Calculated properties

We ran DFT-HSE06 on Ca3InO (space group Pm-3m) (at 6 GPa) and found that its calculated Eg is 0.0 eV.
We ran DFT-r2SCAN on AlTiTa (space group No. 129) and found that its calculated Eg is 0.0 eV.